Computed values

* Ti5CrFe4 [P4/mmm]: DFT-r2SCAN unscreened free-carrier plasma energy ħω_p 3.57 eV, smallest principal Drude plasma energy ħω_p 2.86 eV, energy of the lowest-lying plasmon 10.22 eV, total solar absorptance of an opaque surface 44 %, T_lum (film thickness 10 nm) 12 %, width of the hyperbolic frequency range 0.00 eV
* Ni2Pt6Au [C2/m]: DFT-r2SCAN first-neighbor distance r(Ni–Pt) 2.61 Å, smallest platinum–platinum separation d_min 2.71 Å, smallest gold–gold separation d_min 2.75 Å
* Mn4ZnSnC2 [P-6m2]: DFT-r2SCAN (remark: metallic, and in good metals electrons carry most of the heat) B/G ratio 1.51, P-wave velocity V_P 5.24 km/s, speed of sound (transverse waves) 3.11 km/s, mean sound speed 3.44 km/s, Debye temp. 441 K, κ_ph,min 1.2 W/(m·K)
* Rb2MnSe3 [Cmcm]: r²SCAN+rVV10 site-resolved magnetic moment (Mn) 3.20 μ_B